First-principles data

We ran r2SCAN+rVV10 on the etch step (*O)2SiF2 + HBr(g) → (*O)SiBrF2 + *OH (HBr breaking the Si-O back bond; once the site has reacted with 1 HF) on α-cristobalite SiO2(101) surface with 4.9 single silanols/nm² (lateral cell size: 1.63 nm²) and found that its Si-Br distance at the transition state (a bond that the reaction forms) is 2.69 Å, its O-H distance at the transition state (a bond that the reaction forms) is 1.10 Å, its bromine–hydrogen separation in the transition state for the bond that breaks is 1.81 Å and its silicon–oxygen separation in the transition state for the bond that breaks is 1.76 Å.